When ordered Sr0.75Ca0.25Br2 in I4/mmm is calculated with DFT (LDA), the theoretical band-gap energy is 3.69 eV.
When ordered PbSi0.25Ge0.75 in P3m1 (-2.25% equibiaxial strain in (10-10)) is calculated with DFT-HSE06, the theoretical band-gap energy is 0.00 eV.